Simulation summary

C$_4$H$_6$N$_6$O$_3$ [C2/c, monoclinic], at 2 GPa by HSE06+D3 => calculated smallest direct gap 3.514 eV
CaZrN$_2$ [R$\bar{3}$m, rhombohedral], at the lattice parameters of SrZrN$_2$ by SevenNet-0 (machine-learned potential) (remark: without LO-TO splitting) => highest zone-center phonon 532 cm⁻¹
Ti4GeC2Se [P-6m2] by PET-MAD-S 1.6 (machine-learned potential) => volume 13.4 Å³ per atom
Sr$_4$Ti$_3$O$_{10}$ [I4/mmm, tetragonal], at 3 GPa by GGA-PBEsol => hole mass (harmonic mean over directions) 1.394 m_e